Computed values

[ωB97X-D3(BJ)] gaseous CrO2H(NMe2)⁻, doublet, anion of: (dimethylamido)hydridodioxochromium: unpaired spin population on the terminal H of the central Cr from Hirshfeld analysis = 0.00, dimethylamido ligand spin population from Hirshfeld analysis = 0.07